According to r2SCAN on r2SCAN+rVV10 geometries, a free-standing (211) film of 5 cation layers cut from antipolar orthorhombic (Pbca) Hf0.5Zr0.5O2 (indexed on a 10.0 × 5.2 × 5.1 Å cell, Hf and Zr in alternate planes, bare) (remark: not checked against measurements) has an E_surf (mean of both faces) of 1.31 J m⁻², a total energy relative to the bulk m-phase (P21/c) of 408.8 meV per cation, a bulk energy difference ΔE, parent phase minus monoclinic (P21/c) phase of 40.9 meV per cation and an absolute vacuum-level difference between the two surfaces of 0.05 eV.
According to one-shot HSE06 on r2SCAN+rVV10 orbitals and geometries, a T-phase (P42/nmc) ZrO2 (110) film with 6 layers of metal ions and vacuum on both sides (reference cell for hkl: 3.6 × 3.6 × 5.2 Å, adsorbate loading per face: 1 H2O per 26 Å²) (remark: the same calculation in r2SCAN+rVV10 missed its lab check; it may have no barrier to the lower form; only metastable) has an E_surf (mean of both faces, relative to the crystal and free H2O at 0 K) of 0.79 J m⁻² and an adsorption energy per H2O relative to the bare film (negative if favorable) of -1.651 eV.
At the LDA on r2SCAN+rVV10 geometries level, a slab model of the monoclinic HfO2 (-111) surface (P21/c, free-standing, 5 cation layers) (per face and per 44 Å² cell: 1 O exchanged, each for 2 F) (remark: not checked against measurements) shows an E_surf (mean of both faces, relative to the crystal and free HF and H2O at 0 K) of 0.45 J m⁻², a ΔE vs. bulk m-phase (P21/c) and free HF and H2O at 0 K of 123.2 meV per cation, a substitution energy per O replaced with 2 F, relative to the clean slab, with HF as reactant and H2O as by-product (negative if exothermic) of -2.565 eV and an absolute vacuum-level difference between the two surfaces of 0.00 eV.
At the LDA on r2SCAN+rVV10 geometries level, an unsupported 6-cation-layer slab model of the rutile (P42/mnm) TiO2 (100) surface (biaxially strained by -2%, no adsorbates) (remark: not checked against measurements) shows an E_surf (mean of both faces, relative to the equally strained crystal) of 1.11 J m⁻² and an absolute vacuum-level difference between the two surfaces of 0.01 eV.
According to r2SCAN+rVV10, an unsupported 9-cation-layer slab model of the rutile (P42/mnm) GeO2 (001) surface (uncovered surfaces) (remark: not checked against measurements) has an E_surf (mean of both faces) of 2.58 J m⁻², an energy above the bulk P42/mnm rutile phase of 694.6 meV per cation and an absolute vacuum-level difference between the two surfaces of 0.00 eV.
At the one-shot HSE06 on r2SCAN+rVV10 orbitals and geometries level, a freestanding corundum-type Al2O3 (α phase, R-3c) nanosheet with (01-12) faces and a thickness of 8 cation layers (hkl in the 4.8 × 4.8 × 13.0 Å cell setting, NH-for-O substitution at 1 per 24 Å² on each face) (remark: not checked against measurements) shows an E_surf (mean of both faces, relative to the crystal and free NH3 and H2O at 0 K) of 2.56 J m⁻², an energy relative to the bulk α (corundum, R-3c) phase and free NH3 and H2O at 0 K of 485.5 meV per cation and a reaction energy ΔE per replacement of O with NH on the pristine film, consuming NH3 and releasing H2O (negative if favourable) of 1.151 eV.
At the optB88-vdW//rev-vdW-DF2 level, the (011) surface of NiSi in Pnma (outer planes as cut: Si2/Ni2/Ni2/Si2 at depths of 0.0/0.8/1.1/1.9 Å, axes: 5.2 × 3.4 × 5.6 Å) (remark: not checked against measurements) shows an E_surf of 1.66 J m⁻².
According to PBEsol on r2SCAN+rVV10 geometries, a free-standing (01-11) film of 6 cation layers cut from hexagonal (P-3m1) La2O3 (indexed on a 3.9 × 3.9 × 6.1 Å cell, at -2% biaxial strain, bare) (remark: not checked against measurements) has an E_surf (mean of both faces, relative to the equally strained crystal) of 0.69 J m⁻², an energy relative to the bulk hexagonal (P-3m1) phase without strain of 192.9 meV per cation, an energy of the equally strained crystal that it was cut from relative to the bulk hexagonal (P-3m1) phase without strain of 4.5 meV per cation and an absolute vacuum-level difference between the two surfaces of 0.00 eV.